Simulation summary

tetragonal intermetallic Ta4FeZn (101) (P4/mcc), 5.8 Å slab | HSE12 | E_vac − EF: 4.39 eV
InSnSb (P3m1), (11-20) surface, 4.3 Å film | DFT-PBEsol | E_vac − EF: 4.19 eV
rhombohedral calcium bismuth sulfide Ca2BiS (11-20) (R-3m), 6.0 Å slab | DFT-PBEsol | E_vac − EF: 2.33 eV
tetragonal hafnium zirconium nitride HfZr3N4 (110) (P4/mmm), 9.1 Å slab | hybrid DFT (HSE06) | E_vac − EF: 1.88 eV
orthorhombic intermetallic Ti6RuCu5 (010) (Cmm2), 13.1 Å slab | r2SCAN+rVV10 | E_vac − EF: 4.35 eV
tetragonal praseodymium palladium silicide PrPd2Si2 (100) (I4/mmm), 4.1 Å slab | DFT-PBEsol (remark: not the ground state) | E_vac − EF: 4.10 eV
hexagonal intermetallic ScPtSn (11-20) (P6_3mc), 9.0 Å slab | hybrid DFT (HSE06) | E_vac − EF: 4.39 eV
ZrAu2, (100) film, about 7 Å thick, with Cu for the outermost Au | DFT-PBEsol | E_vac − EF: 3.76 eV
Ca2MgAg3 (P-3m1), (10-10) surface, 13.0 Å film | hybrid DFT (HSE06) | E_vac − EF: 3.24 eV
orthorhombic La3GeS2 (001) (Immm), 12.5 Å slab | r2SCAN+SOC | E_vac − EF: 2.06 eV
hexagonal intermetallic Ir3Zn (11-20) (P-6m2), 5.4 Å slab | hybrid DFT (HSE06) | E_vac − EF: 4.80 eV
hexagonal manganese germanide Mn3Ge (10-11) (P6_3/mmc), 9.0 Å slab | hybrid DFT (HSE06) (remark: doubtful) | E_vac − EF: 3.95 eV
SmZn2Al2 (I4/mmm), (100) surface, 4.1 Å film | DFT (r2SCAN) (remark: not the ground state) | E_vac − EF: 3.90 eV
rhombohedral rubidium chromium selenide RbCrSe2 (11-20) (R3m), 3.8 Å slab | DFT-PBEsol | E_vac − EF: 3.34 eV
intermetallic YAu2In, (110) surface slab, thickness of about 7 Å, with substitution of the outermost Au by Cu | DFT (r2SCAN) | E_vac − EF: 3.71 eV
Y3CoTe (P21/m), (010) surface, 9.7 Å film | DFT (r2SCAN) | E_vac − EF: 3.04 eV
intermetallic Sc4Pt2CuZn, (11-20) surface slab, approximately 9 Å thick, {110} in cubic notation, with gold replacing the outermost copper | DFT (r2SCAN) | E_vac − EF: 3.70 eV
Co2PtNi2 (I4/mmm), (110) surface, 5.5 Å film | DFT-PBEsol | E_vac − EF: 5.14 eV
orthorhombic intermetallic Ti6Ru5Ir (001) (Immm), 19.4 Å slab | optB88-vdW | E_vac − EF: 4.16 eV
tetragonal lanthanum platinum telluride La3PtTe2 (100) (I4/mmm), 8.9 Å slab | rev-vdW-DF2 | E_vac − EF: 3.28 eV
NiAuSn3 (P21/c), (110) surface, 9.2 Å film | HISS | E_vac − EF: 4.30 eV
hexagonal hafnium molybdenum nitride Hf5MoN6 (10-10) (P-62m), 4.6 Å slab | r2SCAN+SOC | E_vac − EF: 3.85 eV
Y2RuF2 (I4/mmm), (100) surface, 5.2 Å film | DFT (r2SCAN) | E_vac − EF: 3.07 eV
intermetallic MnIr2Al4, (0001) surface slab, ca. 13 Å thick, in the ordered crystal's own setting, outermost Al sites occupied by In | DFT-PBEsol | E_vac − EF: 3.97 eV